Calculated properties

PET-OMat-S (machine-learned potential) run on CrCo4 (I4/m), (001) surface, 3.4 Å film finished: surface energy σ = 2.72 J/m^2
HISS run on Ca4YSe5(100) slab (I4/mmm, #139), 8.2 Å thick film (remark: doubtful: it includes the strain energy of another functional's geometry) finished: surface energy σ = 0.90 J/m^2
r²SCAN run on Ca2Cu2Ga(010) slab (C2/c, #15), 5.6 Å thick film finished: surface energy σ = 0.87 J/m^2
WC run on Hf2Si (P-62m), (10-10) surface, 18.8 Å film (remark: doubtful: it includes the strain energy of another functional's geometry) finished: surface energy σ = 2.30 J/m^2
r2SCAN+rVV10 run on MgCdZnTe3(010) slab (Imm2, #44), 6.7 Å thick film finished: surface energy σ = 0.44 J/m^2
GGA-PBEsol run on hexagonal trinickel nitride(11-20) slab, 9.1 Å thick film finished: surface energy σ = 2.14 J/m^2
rev-vdW-DF2 run on Ti2MoAl(110) slab (P4/mmm, #123), 6.8 Å thick film (remark: doubtful: it includes the strain energy of another functional's geometry) finished: surface energy σ = 2.32 J/m^2
HSEsol run on Cs2AuH5(100) slab (I4mm, #107), 9.3 Å thick film (remark: doubtful: it includes the strain energy of another functional's geometry) finished: surface energy σ = 0.15 J/m^2
LDA run on IrRh3 (Pmmm), (110) surface, 4.4 Å film (remark: doubtful: it includes the strain energy of another functional's geometry) finished: surface energy σ = 2.70 J/m^2
TM run on VW2(001) slab (I4/mmm, #139), 9.2 Å thick film (remark: doubtful: it includes the strain energy of another functional's geometry) finished: surface energy σ = 4.83 J/m^2
HISS run on Ca3YZr2N6(010) slab (C2/m, #12), 15.1 Å thick film (remark: doubtful: it includes the strain energy of another functional's geometry) finished: surface energy σ = 2.01 J/m^2
LDA run on hafnium diantimonide(101) slab (I4/mcm, #140), 11.3 Å thick film (remark: doubtful: it includes the strain energy of another functional's geometry) finished: surface energy σ = 1.33 J/m^2
r²SCAN run on RuIr3 (P4/mmm), (110) surface, 5.7 Å film finished: surface energy σ = 3.26 J/m^2
GGA-PBEsol run on ZrMoSi(001) slab (Pnma, #62), 8.2 Å thick film finished: surface energy σ = 2.63 J/m^2
HSE run on FeRhPd(100) slab (P4/nmm, #129), 4.0 Å thick film (remark: doubtful: it includes the strain energy of another functional's geometry) finished: surface energy σ = 1.88 J/m^2
GGA-PBEsol run on Au3In3Sb(11-20) slab (R-3, #148), 8.3 Å thick film finished: surface energy σ = 0.38 J/m^2